At the r2SCAN meta-GGA level, LuNi₂Ge₂ (I4/mmm) shows an atomic volume of 15.5 Å^3/atom. According to r2SCAN+rVV10, ordered Sr₀.₅Ca₀.₅I₂ (P2/m) has a net spin moment of 0.00 μ_B/atom.